Calculated properties

[PBEsol] PbCl2, sheet, +1% uniaxial strain along a shortest lattice vector (remark: doubtful): in-plane transverse strain = 0.261 %
[r2SCAN] HfSnS₂Se₂, two-dimensional (2D) nanosheet, -1% in-plane uniaxial strain perpendicular to the shortest lattice vector: in-plane transverse strain = 0.226 %
[PBE] HfZrSe2Te2, sheet, -2% uniaxial strain along a shortest lattice vector: in-plane transverse strain = 0.453 %
[PBEsol] TaWS₂Se₂, two-dimensional (2D) nanosheet, -0.8% in-plane uniaxial strain perpendicular to the shortest lattice vector: in-plane transverse strain = 0.192 %
[PBEsol] InGaSe₂, two-dimensional (2D) nanosheet, +1.6% uniaxial strain along the shortest lattice vector: in-plane transverse strain = -0.436 %
[PBE] SnHgTeSe, two-dimensional (2D) nanosheet, +1.5% in-plane uniaxial strain perpendicular to the shortest lattice vector: in-plane transverse strain = -0.427 %
[PBEsol] BiSbTe₃, two-dimensional (2D) nanosheet, +0.75% in-plane uniaxial strain perpendicular to the shortest lattice vector: in-plane transverse strain = -0.185 %
[PBEsol] Al₄TeSe₂S, two-dimensional (2D) nanosheet, +1% in-plane uniaxial strain perpendicular to the shortest lattice vector: in-plane transverse strain = -0.224 %
[PBEsol] In2SeS, sheet, +2% uniaxial strain in its plane, at right angles to a shortest lattice vector: in-plane transverse strain = -0.537 %
[PBE] HfVSe2Te2, sheet, -1% uniaxial strain along a shortest lattice vector: in-plane transverse strain = 0.339 %
[PBEsol] SnGeO₄, two-dimensional (2D) nanosheet, -1.6% uniaxial strain along the shortest lattice vector: in-plane transverse strain = 0.446 %
[PBE] In₄Te₂SeS, two-dimensional (2D) nanosheet, -0.75% uniaxial strain along the shortest lattice vector: in-plane transverse strain = 0.186 %
[PBEsol] MnI₂ (manganese iodide), two-dimensional (2D) nanosheet, -2% uniaxial strain along the shortest lattice vector: in-plane transverse strain = 0.560 %
[PBE] InTeI, sheet, +0.75% uniaxial strain along a shortest lattice vector: in-plane transverse strain = -0.201 %
[PBE] VOBr (vanadium(III) oxybromide), two-dimensional (2D) nanosheet, +2% uniaxial strain along the shortest lattice vector: in-plane transverse strain = -0.722 %
[PBEsol] MoVS₄, two-dimensional (2D) nanosheet, -0.8% in-plane uniaxial strain perpendicular to the shortest lattice vector: in-plane transverse strain = 0.203 %